DFT results

According to PBEsol on rescaled r2SCAN geometries, a free-standing 0.4 nm thick (11-20) film of Al3Ni2 in P-3m1 (thickness of 2 atomic planes) (remark: not checked against measurements) has a per-atom excess energy E_exc vs. bulk (0 K) of 0.792 eV/atom and a (E − E_bulk)/A at 0 K (A the nominal surface area) of 1.88 J m-2.